Calculated properties

We ran GAM on Mn substituting for Ge (site 1 of 2) in Ge (P43212) (1 in 48) (remark: doubtful: it includes the strain energy of another functional's geometry) and found that its substitution energy is 1.75 eV.
We ran MGGAC on a (001)-oriented surface of orthorhombic CoGe (cobalt germanide) (Pnma) (12.1 Å film) and found that its density of states within about 0.2 eV of the Fermi energy is 0.719 states/eV per atom.